DFT results

Ni3Cu [Pm-3m]
functional: r²SCAN
enthalpy of formation: 0.1 eV/atom

BaCuTh2S5 [I4/mcm]
functional: r²SCAN
enthalpy of formation: -2.0 eV/atom

Cs2NaGaP2 [Ibam]
functional: r2SCAN+rVV10
enthalpy of formation: -0.6 eV/atom

DyOI [P4/nmm]
functional: GGA-PBE
enthalpy of formation: -2.7 eV/atom

CsLiZnO2 [I-4m2]
functional: HSE
enthalpy of formation: -1.5 eV/atom

diiodine hexaoxide [R-3]
functional: r2SCAN+rVV10
enthalpy of formation: -0.1 eV/atom

CsKCl2 [R-3m]
functional: GGA-PBE
enthalpy of formation: -2.0 eV/atom

Na3Fe5O8 [P-4]
functional: r2SCAN+rVV10
enthalpy of formation: -1.7 eV/atom

Li2MnOSe [P4/mmm]
functional: r2SCAN+rVV10
enthalpy of formation: -1.6 eV/atom

BaSrTc2O6 [Fm-3m]
functional: r²SCAN
enthalpy of formation: -2.4 eV/atom

CsSrThF7 [Imm2]
functional: HSE
enthalpy of formation: -3.9 eV/atom

RbBiHf2O6 [Cm]
functional: HSEsol
enthalpy of formation: -2.8 eV/atom

Eu2PdSi3 [P6/mmm]
functional: r²SCAN
enthalpy of formation: -0.8 eV/atom

Cs3Fe2Cl9 [P-3m1]
functional: r2SCAN+rVV10
enthalpy of formation: -1.8 eV/atom

Fr2HfCl6 [P-31m]
functional: HSEsol
enthalpy of formation: -2.1 eV/atom

La2CuFeO6 [R-3]
functional: r2SCAN+U
enthalpy of formation: -2.6 eV/atom

ScTiTaNbCN3 [P3m1]
functional: r²SCAN
enthalpy of formation: -1.6 eV/atom

ZnAl3ZrN5 [R3m]
functional: HSE
enthalpy of formation: -1.3 eV/atom

NaCoS2 [R-3m]
functional: r²SCAN
enthalpy of formation: -0.8 eV/atom

dysprosium(III) sulfide [R-3c]
functional: r2SCAN+rVV10
enthalpy of formation: -2.4 eV/atom

NaLuTe2 [P63/mmc]
functional: r²SCAN
enthalpy of formation: -1.5 eV/atom

Be6Al2O9 [Cm]
functional: r2SCAN+U
enthalpy of formation: -3.0 eV/atom

rock salt silver(II) oxide
functional: GGA-PBE
enthalpy of formation: 0.1 eV/atom
lab value: AgO (P21/c): formation enthalpy = -0.06296 eV/atom (298 K)

KSnP [R-3m]
functional: HSEsol
enthalpy of formation: -0.4 eV/atom

Hf3Au [Pm-3n]
functional: GGA-PBE
enthalpy of formation: -0.3 eV/atom

Os8Al9 [I4/mmm]
functional: r²SCAN
enthalpy of formation: -0.5 eV/atom

K3Fe2Te4F [Imm2]
functional: r2SCAN+rVV10
enthalpy of formation: -1.0 eV/atom

CsKAu2 [C2/c]
functional: r²SCAN
enthalpy of formation: -0.3 eV/atom

LiScTe2 [I-42d]
functional: r2SCAN+rVV10
enthalpy of formation: -1.2 eV/atom

Sc3MgFe2Si4 [Cm]
functional: r²SCAN
enthalpy of formation: -0.6 eV/atom

CsRh3Se5 [C2/m]
functional: r2SCAN+rVV10
enthalpy of formation: -0.7 eV/atom

NaCrTi2O6 [C2/m]
functional: r²SCAN
enthalpy of formation: -2.9 eV/atom